- Σ7 (111) twist grain boundary in fcc Ir: r2SCAN (remark: this method missed its lab check) E$_{GB}$ 0.9 J/m^2, excess volume per area, ΔV/A 0.14 Å
- the Σ9 (221)[1-10] symmetric tilt grain boundary in fcc Cu: RPBE (remark: the same calculation in r2SCAN missed its lab check) E$_{GB}$ 0.714 J/m^2
- Σ5 [001] (740)/(810) asymmetrical tilt grain boundary in face-centered cubic rhodium: RPBE (remark: the same calculation in r2SCAN missed its lab check) E$_{GB}$ 1.402 J/m^2
- asymmetric 21.8° grain boundary (1 -5 3)/(1 -17 5) (Σ21) in bcc Mo: r2SCAN (remark: not checked against measurements) E$_{GB}$ 2.13 J/m^2
- Σ7 (321)[-111] symmetric tilt grain boundary in fcc Al: PBEsol (remark: the same calculation in r2SCAN missed its lab check) E$_{GB}$ 0.542 J/m^2
- the Σ59 (553)[1-10] symmetric tilt grain boundary in bcc W: RPBE (remark: the same calculation in r2SCAN missed its lab check) E$_{GB}$ 2.549 J/m^2
- the asymmetric 43.1° grain boundary (3 -15 5)/(13 -9 3) (Σ37) in CsCl-type NiAl: RPBE (remark: not checked against measurements) E$_{GB}$ 1.14 J/m^2